First-principles data

## O-deficient site (V_O) with added F close to the a-SiO2/a-InGaZnO4 interface, 2.2 Å deep in a-InGaZnO4, measured from interface 1
hybrid DFT (HSE06) results
remark: one site in one model
net spin moment (charge state +1): 0.00 μB
length of the F atom's shortest bond, to Ga (charge state +1): 1.873 Å
intrinsic atomic orbital (IAO) charge of the F atom (charge state +1): -0.57 e

## threefold-coordinated C atom (Si_3≡C•) near the interface of SiO2 on polar 4H-SiC faces, 1.0 Å from the SiO2/4H-SiC(000-1) C-face interface (interface 2), on the 4H-SiC side
hybrid DFT (HSE06) results
remark: one site in one model
net spin moment (charge state -1): 0.00 μB
length of the C atom's shortest bond, to Si (charge state -1): 1.79 Å
intrinsic atomic orbital (IAO) charge of the C atom (charge state -1): -1.19 e

## an O dangling bond (backed by one Si) near the interface of SiO2 on Si(001) under 1.5% biaxial tension, 5.4 Å into the amorphous SiO2 from interface 1
hybrid DFT (HSE06) results
remark: one site in one model
net spin moment (charge state -1): 0.00 μB
length of the O atom's shortest bond, to Si (charge state -1): 1.533 Å
intrinsic atomic orbital (IAO) charge of the O atom (charge state -1): -1.06 e